Within MVS, BaSrCaFeO₅ (Imm2) is found to have a density of states within about 0.2 eV of the Fermi level of 0.282 states/eV per atom, a spin polarisation near the Fermi level of 99.98 % and a largest spin moment on one atom of 3.470 μB. ordered Mo₀.₇₅W₀.₂₅O₃ (P1) (biaxially strained by +1.5% in the (001) plane) was studied in r2SCAN+SOC, where its energy relative to the unstrained cell equals 1.293 meV/atom and its mean in-plane stress, positive in tension equals 0.918 GPa. the Rh-Pt-Zn-Ga compound RhPtZnGa (Pmmm) was studied in PET-MAD-S 1.6 (machine-learned potential), where its formation energy equals -0.66 eV per atom. Within PET-OMAD-S (machine-learned potential), Ag2CdZrSe2Te2 (Fmm2) is found to have a bulk modulus of 47 GPa.